Computed values

Compound  Space group  Functional  Remark  ΔEf [eV per atom]
VZrC2  P4/mmm  DFT (PBE)  -  -0.5
W2SeTe3  P3m1  DFT (r2SCAN)  doubtful: it includes the strain energy of another functional's geometry  -0.2